Ni₆SiGe (space group P4/mmm, #123) (ordering with P4/mmm symmetry, 67% of pairs unlike) was studied in r²SCAN, where its configurational energy (Fm3̄m ordering taken as zero) equals -3.770 meV/atom. Within PET-OMat-S+D3(BJ) (machine-learned potential), the barium indium bismuth oxide Ba₂InBiO₆ (space group P4/mmm, #123) (ordering with P4/mmm symmetry, 33% of pairs unlike) is found to have a configurational energy (Fm3̄m ordering taken as zero) of 29.70 meV/atom. ZrPt₂In intermetallic (space group Pm3̄m, #221) was studied in PBEsol (remark: doubtful), where its configurational energy (Fm3̄m ordering taken as zero) equals 41.87 meV/atom. Within HISS, the chromium aluminum fluoride CrAlF₆ (space group P4/mmm, #123) (ordering with P4/mmm symmetry, 67% of pairs unlike) (remark: doubtful: it includes the strain energy of another functional's geometry) is found to have a configurational energy (Fm3̄m ordering taken as zero) of 10.17 meV/atom. the rhodium silver germanide Rh₂AgGe (space group P4/mmm, #123) (ordering with P4/mmm symmetry, 67% of pairs unlike) was studied in HISS+SOC (remark: doubtful: it includes the strain energy of another functional's geometry), where its configurational energy (Fm3̄m ordering taken as zero) equals 92.08 meV/atom. Sr₂HgSn intermetallic (space group P4/mmm, #123) (ordering with P4/mmm symmetry, 67% of pairs unlike) was studied in PET-OMAD-S (machine-learned potential), where its configurational energy (Fm3̄m ordering taken as zero) equals 40.06 meV/atom. MgNi₂Ga intermetallic (space group P4/mmm, #123) was studied in PBEsol (remark: doubtful), where its configurational energy (Fm3̄m ordering taken as zero) equals 8.226 meV/atom. Within RPA@r2SCAN, MgZrNi₂ intermetallic (space group P4/mmm, #123) (ordering with P4/mmm symmetry, 67% of pairs unlike) is found to have a configurational energy (Fm3̄m ordering taken as zero) of 77.22 meV/atom. PtNiAl₂ intermetallic (space group Pm3̄m, #221) was studied in revTPSS (remark: doubtful: it includes the strain energy of another functional's geometry), where its configurational energy (Fm3̄m ordering taken as zero) equals 12.04 meV/atom. Ba2MgMoO6 (space group P4/mmm) (P4/mmm order with 67% unlike pairs) was studied in PBEsol, where its configurational energy (Fm3̄m ordering taken as zero) equals 80.37 meV/atom. YPd₂Bi intermetallic (space group P4/mmm, #123) (ordering with P4/mmm symmetry, 33% of pairs unlike) was studied in SevenNet-0 (machine-learned potential), where its configurational energy (Fm3̄m ordering taken as zero) equals 127.9 meV/atom. MgPd2Zn (space group P4/mmm) (P4/mmm order with 67% unlike pairs) was studied in SevenNet-0 (machine-learned potential) (remark: doubtful: the cells may differ in a second way, such as a distortion that only some of them made, so their differences needn't come from the stated change), where its configurational energy (Fm3̄m ordering taken as zero) equals -0.566 meV/atom. Within PBEsol, GdAg₂In intermetallic (space group Pm3̄m, #221) is found to have a configurational energy (Fm3̄m ordering taken as zero) of 159.0 meV/atom, a Poisson's ratio (Voigt–Reuss–Hill average) of 0.401, a polycrystalline longitudinal sound velocity of 3.210 km/s, a polycrystalline transverse sound velocity of 1.307 km/s and a Debye temperature (elastic) of 158.9 K. Within PET-OMat-S (machine-learned potential), the iron aluminum tin carbide Fe₆AlSnC₂ (space group P4/mmm, #123) (ordering with P4/mmm symmetry, 33% of pairs unlike) is found to have a configurational energy (Fm3̄m ordering taken as zero) of -6.757 meV/atom. Within r2SCAN+SOC, HgSnBi₂ intermetallic (space group P4₂/mmc, #131) (remark: doubtful: it includes the strain energy of another functional's geometry) is found to have a configurational energy (Fm3̄m ordering taken as zero) of 18.08 meV/atom. Within TM, Ba₂MgWO₆ (barium magnesium tungstate) (space group P4/mmm, #123) (ordering with P4/mmm symmetry, 33% of pairs unlike) is found to have a configurational energy (Fm3̄m ordering taken as zero) of 200.1 meV/atom. InFeIr2 (space group Pm-3m) was studied in r²SCAN (remark: doubtful: it includes the strain energy of another functional's geometry), where its configurational energy (Fm3̄m ordering taken as zero) equals -22.22 meV/atom. the cesium lithium lutetium iodide Cs₂LiLuI₆ (space group P4/mmm, #123) (ordering with P4/mmm symmetry, 33% of pairs unlike) was studied in SevenNet-0 (machine-learned potential), where its configurational energy (Fm3̄m ordering taken as zero) equals 55.26 meV/atom. NbCo2Ag (space group P4/mmm) (P4/mmm order with 33% unlike pairs) was studied in RPA@r2SCAN, where its configurational energy (Fm3̄m ordering taken as zero) equals -13.13 meV/atom. the hafnium zirconium titanium nitride Hf₆ZrTiN₂ (space group P4/mmm, #123) (ordering with P4/mmm symmetry, 33% of pairs unlike) was studied in HSE06 (remark: doubtful: it includes the strain energy of another functional's geometry), where its configurational energy (Fm3̄m ordering taken as zero) equals -9.108 meV/atom. VRu₂Ga intermetallic (space group P4₂/mmc, #131) was studied in MS0, where its configurational energy (Fm3̄m ordering taken as zero) equals 85.21 meV/atom. Within r2SCAN+SOC, the rubidium potassium phosphide RbK₂P (space group P4/mmm, #123) (ordering with P4/mmm symmetry, 67% of pairs unlike) (remark: doubtful: it includes the strain energy of another functional's geometry) is found to have a configurational energy (Fm3̄m ordering taken as zero) of 249.0 meV/atom. Within r²SCAN, Sc₂RuAu intermetallic (space group Pm3̄m, #221) (remark: doubtful) is found to have a configurational energy (Fm3̄m ordering taken as zero) of -55.89 meV/atom. HfCo₂Sn intermetallic (space group P4₂/mmc, #131) was studied in PBEsol, where its configurational energy (Fm3̄m ordering taken as zero) equals 168.5 meV/atom. the cesium potassium yttrium bromide Cs₂KYBr₆ (space group P4/mmm, #123) (ordering with P4/mmm symmetry, 67% of pairs unlike) was studied in PBEsol, where its configurational energy (Fm3̄m ordering taken as zero) equals 44.58 meV/atom. HfCo₂Ga intermetallic (space group Pm3̄m, #221) was studied in LDA (remark: doubtful), where its configurational energy (Fm3̄m ordering taken as zero) equals 107.0 meV/atom. Ca₆SnSiO₂ (space group P4/mmm, #123) (ordering with P4/mmm symmetry, 67% of pairs unlike) was studied in PET-OMat-S (machine-learned potential), where its configurational energy (Fm3̄m ordering taken as zero) equals -2.491 meV/atom. Within PBEsol, the strontium mercury germanide Sr₂HgGe (space group P4/mmm, #123) (ordering with P4/mmm symmetry, 67% of pairs unlike) (remark: doubtful) is found to have a configurational energy (Fm3̄m ordering taken as zero) of 42.61 meV/atom. Within HSEsol, the potassium zirconium tantalum nitride K₂ZrTaN₆ (space group P4/mmm, #123) (ordering with P4/mmm symmetry, 67% of pairs unlike) (remark: doubtful: it includes the strain energy of another functional's geometry) is found to have a configurational energy (Fm3̄m ordering taken as zero) of 11.88 meV/atom. Within PET-OMat-S (machine-learned potential), Ba2RuNbO6 (space group P4/mmm) (P4/mmm order with 67% unlike pairs) is found to have a configurational energy (Fm3̄m ordering taken as zero) of 17.64 meV/atom. Within PBEsol, Pd₂AuTl intermetallic (space group P4₂/mmc, #131) (remark: doubtful) is found to have a configurational energy (Fm3̄m ordering taken as zero) of 31.03 meV/atom. Within vdW-DF, the sodium scandium ruthenium oxide Na₂ScRuO₆ (space group P4/mmm, #123) (ordering with P4/mmm symmetry, 67% of pairs unlike) (remark: doubtful: it includes the strain energy of another functional's geometry) is found to have a configurational energy (Fm3̄m ordering taken as zero) of 54.66 meV/atom.